First-principles data

* pristine Ir(111), band of the Ir-O stretch of O bonded to Ir and Mo (one mode per cell) at the reacting site after the step MoO2Cl* → MoO2* + Cl* (earlier: MoO2Cl2 dissociates at its bond to Cl), simulation cell of 1.0 nm²: rev-vdW-DF2 (remark: not checked against measurements; the product may have lower forms) I_IR per cell (E ⊥ surface) 5.5 km/mol
* rutile TiO2, hydrogen–aluminum complex (H_i–Al_Ti), charge -1, spin 1/2, about C1 symmetry, nucleus: O with 3 Ti at 1.87 to 2.03 Å, 2.03 Å from the atom with the most spin, the lower in isotropic coupling's size of 2 such: r2SCAN on HSE06 geometries Voronoi atomic spin population ρ 0.010 electrons
* diffusion of the pair of substitutional Sn and a vacancy on Si sites along the coincidence interface of tetragonal MoSi2(110) with Ti-terminated TiN(111), 4:9 heterointerface supercell, azimuthal angle 0.1°, misfit strain of 0.9% and 0.6% accommodated in TiN: RPBE (remark: the same calculation in r2SCAN missed its lab check; an idealized interface; may be too low, as the bulk's cell is small) migration barrier in the easiest direction minus the bulk's, plus the segregation energy 0.06 eV
* 3C-SiC (F-43m) with B on 1.56% of the Si sites (7.6×10²⁰ cm⁻³), periodic array of neutral dopants, at the undoped r2SCAN lattice, no spin-orbit coupling: TASK on r2SCAN geometries (remark: not checked against measurements) VBM shift upon doping, with host-core alignment 0.104 eV, unfolded weight at the valence band edge E_v 94 %, B contribution to the valence band maximum 1.1 %, energy shift of the bottom of the conduction band on doping, with the cores of the host atoms lined up 0.067 eV, remaining spectral weight at the bottom of the conduction band 100 %, projection of the CBM state onto B 0.2 %
* AlN(10-10), otherwise clean, reaction SiH2Cl2(g) + NH2* → NH(SiH2Cl)* + HCl(g) (exchange with a surface group; the two bonds swap partners) at a surface Al atom, one N neighbour carrying H, 1.23 nm² slab cell: HSE06-D3(BJ)//r2SCAN+rVV10 (remark: its k-points omit Γ, so the gap may be too wide; the reference surface relaxed to a lower form; the surface rearranged as it relaxed) calculated band gap of the thin slab before the reaction step (surface states included) 3.81 eV, slab HOMO energy vs. vacuum before reaction -5.61 eV, E_LUMO − E_vac of the slab before reaction -1.80 eV, calculated post-reaction bandgap of the thin slab with surface states included and any volatile product desorbed 4.04 eV, top of the slab's occupied states referenced to vacuum after the step once any gaseous product has left -6.22 eV, vacuum-referenced LUMO level of the slab after the step and desorption of any gaseous product -2.19 eV
* CH2CC on Al-terminated NiAl(100): optB88-vdW//rev-vdW-DF2 (remark: the same calculation in rev-vdW-DF2 missed its lab check) formation energy with CH4(g) and H2(g) as reference states 3.01 eV
* amorphous GaZnO_x (Ga/Zn = 1/1), O atom (neighbours Ga at 1.82 Å (which has 4 O), Ga at 1.93 Å (5 O), Zn at 2.01 Å (4 O); 1.91 Å from the defect) at an O vacancy (charge +2; the missing O was bonded to 2 Ga and 1 Zn; nearest metals Zn at 2.1 Å, Ga at 2.1 Å, Ga at 2.5 Å, Ga at 3.1 Å and Ga at 3.7 Å): LAK ΔSCF on r2SCAN geometries (remark: not checked against measurements; a learned potential made the glass; includes a lasting rearrangement of the glass; without the cell's charged background, about 0.2 eV higher per unit of positive charge) O 1s XPS binding energy shift vs. the mean over O atoms in the defect-free film 0.30 eV
* Ru interstitial in a-As2Se3, charge state +2, E_F at midgap, averaged over the lowest-energy site of each cell: HSE06 on r2SCAN geometries (remark: not checked against measurements; a learned potential made the glass; the guest binds to a flaw of the glass in some cells) solution energy referenced to the isolated Ru atom -5.06 eV
* H-terminated Ge(100)-(2×1) with one H per dimer atom, reaction Ge-H* + SiH3(NiPr2) → Ge-NiPr2* + SiH4 (ligand's swap with surface hydrogen), surface supercell of 1.28 nm²: transition-state theory on HSE06-D3(BJ)//r2SCAN+rVV10 (remark: not checked against measurements) common logarithm of the rate constant in s⁻¹ for the adsorbed reactant to cross the barrier at 100 °C -10.6, common logarithm of the rate constant in s⁻¹ for the adsorbed reactant to cross the barrier at 200 °C -5.9, common logarithm of the rate constant in s⁻¹ for the adsorbed reactant to cross the barrier at 300 °C -2.7, common logarithm of the rate constant in s⁻¹ for the adsorbed reactant to cross the barrier at 400 °C -0.6
* SiHMe3 adsorbed on bare β-Si3N4(0001), molecular adsorption, coverage 0.67 nm⁻²: HSE06-D3//r2SCAN+rVV10 (remark: not checked against measurements; the surface is metastable, as it has a lower form; at best metastable, as a reacted form is lower in r2SCAN+rVV10) ΔE_ads (negative means binding) -1.63 eV
* amorphous GaZnO_x (Ga/Zn = 2/1), Ga atom (bonded to 3 O and 1 H; to 4 O without the defect; 1.69 Å from the defect) at interstitial H (charge -1; as H on metal; nearest metals Zn at 1.7 Å, Ga at 1.7 Å, Ga at 3.2 Å, Ga at 3.3 Å and Ga at 3.4 Å): LAK on r2SCAN geometries (remark: such values missed their lab check; a learned potential made the glass; usually not the lowest form at this charge; includes a lasting rearrangement of the glass) nuclear quadrupole coupling constant C_Q of ⁷¹Ga 24.5 MHz
* a-In–Ga–Zn–O with cation ratio In:Ga:Zn = 3:1:2, O atom (bonded to 2 In, 1 Ga and 1 Zn; 2.75 Å from the defect) at interstitial H (charge -1; as H on metal; nearest metals In at 1.8 Å, Zn at 2.0 Å, Ga at 2.7 Å, In at 2.8 Å and Zn at 2.9 Å): LAK on r2SCAN geometries (remark: such values missed their lab check; a learned potential made the glass; usually not the lowest form at this charge; includes a lasting rearrangement of the glass; the sign means little, as η is near 1) NQCC C_Q for ¹⁷O -2.15 MHz
* N(CH3)2(a) → CH3NCH2(a) + H(a) on the Si-terminated (110) face of Mo5Si3: optB88-vdW//rev-vdW-DF2 (remark: not checked against measurements) reaction energy for separately adsorbed reactants and products -0.23 eV
* c-In2O3, oxygen–gallium complex (O_i–Ga_In), charge +1, spin 1/2, on the In site with 6 O at a mean 2.19 Å, about C1 symmetry, nucleus: O with 3 In at 2.11 to 2.26 Å and 1 Ga at 2.21 Å, 2.61 Å from the atom with the most spin: r2SCAN on HSE06 geometries (remark: in a test radical the isotropic part was over 25% off the all-electron value) ¹⁷O hyperfine coupling (A_xx + A_yy + A_zz)/3 -3.96 MHz, ¹⁷O dipolar hyperfine coupling T (A∥ = a_iso + 2T) -5.84 MHz
* Rh interstitial in a-Si4O5N2, ensemble mean over amorphous models, lowest-energy site in each: r2SCAN (remark: not checked against measurements; a learned potential made the glass) (2+/1+) double donor level above the valence band 0.03 eV, (1+/0) donor level above the valence band 1.33 eV, (0/1-) acceptor level above the valence band 2.70 eV
* gas-phase abstraction Rh(MeCp)(chd) + Cl → Rh(cyclo[C(CH2)CHCHCHCH])(chd) + HCl, chd: 1,3-cyclohexadiene: PW6B95-D3(BJ)//ωB97X-D3(BJ) (remark: the same calculation in ωB97M-V missed its lab check on activation energies; the saddle lies below the separated products; a lower saddle may exist) enthalpy barrier at 298 K with respect to the free reactants on the doublet potential energy surface -73.2 kJ mol⁻¹
* reaction Cu(hfac)(vtms)(g) + 2 Al(C2H5)3(g) → CuAl(s) + Al(C2H5)2(hfac)(g) + vtms(g) + 2 C2H4(g) + 2 C2H6(g), hfac: hexafluoroacetylacetonate, vtms: vinyltrimethylsilane, SiC5H12: r2SCAN+rVV10//rev-vdW-DF2 (remark: this method missed its lab check, putting depositions too far uphill) ZPE-uncorrected reaction energy (electronic energies only) -2.23 eV, reaction free energy at 200 °C with each gas at 1 bar -4.09 eV, reaction free energy at 300 °C with each gas at 1 bar -4.46 eV, reaction free energy at 400 °C with each gas at 1 bar -4.81 eV
* SiCl4 on Ni/Si-terminated NiSi(111) with 6.9 preadsorbed Cl atoms/nm², A = 1.16 nm²: rev-vdW-DF2 (remark: this method missed its lab check on clean surfaces) binding energy to the surface (negative if bound) -0.37 eV, change in adsorption energy relative to the clean surface (positive = weaker binding) 0.04 eV
* Sr- and W-codoped o-HfO2 (Pca2₁), Sr at 3.12% and W at 3.12% of the cation sublattice, unstressed, one Hf30SrWO64 SQS, uniform polarization inversion, polar → tetragonal → reversed polar: r2SCAN+rVV10 (remark: the tetragonal structure is distorted) volume per cation at the transition state 33.63 Å3, calculated energy gap (at the transition state) 3.3 eV
* hexagonal La2O3 (P-3m1), Hf on La's site next to a vacancy of La, in its lowest form at each charge: HSE06 (remark: not checked against measurements) algebraically smallest eigenvalue of P_ij, the elastic dipole tensor, in the -2 charge state with E_F at the valence-band edge (positive if the crystal expands) 0.8 eV, intermediate principal value of the elastic dipole tensor (positive = expansive) for charge state -2, Fermi level at the VBM 6.1 eV, largest elastic dipole eigenvalue at charge -2, Fermi energy at the valence-band maximum (positive if the lattice expands) 7.5 eV
* beta-SiC, cobalt substitutional on silicon (Co_Si), 3C polytype, charge -1, spin 2, about D2d symmetry, nucleus: Si with 4 C at 1.88 to 1.89 Å, 6.16 Å from the atom with the most spin, mean of 4 alike: r2SCAN on HSE06 geometries (remark: the isotropic part lacks core polarization) Si-29 contact hyperfine constant -0.59 MHz, b(²⁹Si) (A∥ = a + 2b) -0.17 MHz
* Mg at the Σ5 (210)[001] symmetric tilt grain boundary in fcc Al, one solute atom per 0.89 nm²: PBEsol (remark: the same calculation in r2SCAN missed its lab check) minimum segregation energy over all sites, relative to a substitutional site in bulk Al (negative if bound) -0.33 eV
* single Mn adatom on 1.5% biaxially tensile-strained Ni(111): RPBE d_min(adatom–Ni) at the lowest-energy adsorption site 2.41 Å, adatom height at the lowest-energy site, relative to the outermost atom of the clean surface 1.88 Å, Bader charge at the lowest-energy site 0.50 e, absolute Hirshfeld spin moment of the adatom at its most stable site 4.37 μB, E(hcp) − E(fcc) -0.032 eV
* bond-cleaving attack of water, assisted by F⁻, on the Si–N bond of the Si3N4 cluster model SiF3-N(SiH3)2 in the aqueous phase, microsolvated by 3 extra waters, 1 mol/L etchant, associative route: ωB97M-V/SMD//B3LYP-D4 (remark: this method missed its lab check; the change with temperature is unreliable; another of the molecules may react from a side branch more easily; ωB97M-V's Si-N barriers are far below those from measured etch rates) overall free-energy barrier ΔG‡ (80 °C, largest climb from the reactants or any earlier minimum) 65.6 kJ mol⁻¹, log10 of the Eyring rate constant per bond (s⁻¹) at 80 °C and 1 M etchant 3.2